When Sn3C (R-3m) is calculated with PBEsol, the calculated density is 6.811 g cm⁻³, the ⟨d_NN⟩ is 2.398 Å, the lattice parameter a is 3.467 Å, the c-axis lattice parameter is 51.72 Å and the average distance from the Sn site to its first coordination shell is 2.708 Å.

We ran r²SCAN on BiGeTe2 (R-3m, no. 166) and found that its calculated density is 7.497 g cm⁻³, its ⟨d_NN⟩ is 3.052 Å, its lattice parameter a is 4.231 Å, its c-axis lattice parameter is 23.01 Å and its average distance from the Bi site to its 6 nearest neighbors is 3.222 Å.